DFT results

Ra2CeOsO6 (Fm-3m) was studied in r2SCAN+U, where its net moment equals 0.00 μB/atom. tetragonal strontium bismuth telluride Sr4Bi2Te (I-42d) was studied in r2SCANh, where its volume equals 36.9 Å³/atom. Within DFT-r2SCAN, orthorhombic NaAgAu2Ti2O6 (Cmcm) (remark: no self-trapped carrier was found) is found to have an electron self-trapping energy of 0.00 eV. MnAl30HfO48 (P1) was studied in DFT-HSE06, where its calculated band gap equals 4.55 eV. Within DFT-r2SCAN, a (110)-oriented surface of tetragonal Ta6Ni16Ge3Si4 (I4/mmm) (NSP calculation) is found to have a work function of 4.84 eV. Within DFT-r2SCAN, hexagonal Tc7CN2 (P-6m2) is found to have a density of 10.48 g/cm³, an energy above competing phases of -4 meV/atom, a cohesive energy of 6.28 eV/atom and a states at Fermi level of 0.37 per eV per atom. Within DFT-r2SCAN, rhombohedral nickel aluminum silicide NiAlSi (R-3m) is found to have a calculated band gap of 0.00 eV. Within r2SCAN+rVV10, monoclinic AuPO3 (C2/c) is found to have a net moment of 0.00 μB/atom. ZnGa6ON6 (P63) was studied in DFT-r2SCAN, where its bulk modulus equals 185 GPa. NaBa5(BO3)3Te (I4cm) was studied in DFT-HSE06, where its net moment equals 0.00 μB/atom. A (001)-oriented surface of tetragonal CrMn5RhIr5Pd (I4mm) was studied in DFT-r2SCAN, where its adsorption energy of O by r2SCAN equals -1.35 eV, its adsorption energy of N by r2SCAN equals -1.40 eV and its adsorption energy of N less that of O by r2SCAN equals -0.05 eV. Within DFT-HSE06, monoclinic Ca2Ge3O8 (C2/m) is found to have a calculated least direct gap of 5.38 eV and a calculated band gap with spin-orbit coupling of 5.06 eV. hexagonal CsTa3W6Si18N36 (P-6m2) was studied in DFT-r2SCAN, where its density equals 5.37 g/cm³, its energy above competing phases equals 12 meV/atom, its cohesive energy equals 6.29 eV/atom and its states at Fermi level equals 0.10 per eV per atom. Within DFT-r2SCAN, LiMgAlP2 (P21/c) is found to have a calculated band gap of 1.93 eV. Within DFT-r2SCAN, orthorhombic intermetallic Sc2Mn3Al9 (Cmcm) is found to have a net moment of 0.54 μB/atom. Within DFT-r2SCAN, tetragonal Pr2AlO3N (I4mm) is found to have a bulk modulus of 188 GPa.